{"formula": "SiMe3(NMe2) adsorbed on Ge(100)-(2×1), with one SH and one H on each dimer, and every SH on the same side of the row", "case": "coverage 0.78 per nm², reacted: SiC5H16N (with H from the surface, unbound)", "xc": "HSE06-D3//r2SCAN+rVV10", "remark": "not checked against measurements; other products may be lower", "energy of reactive adsorption from the gas phase, negative for exothermic adsorption [eV]": -0.88}